Calculated properties

compound & symmetry & case & theory & EA [eV] \\
\hline
ordered CdS0.4Se0.6 & No. 44 & (100)-oriented surface, slab thickness = 8.5 Å & PBEsol & 4.36 \\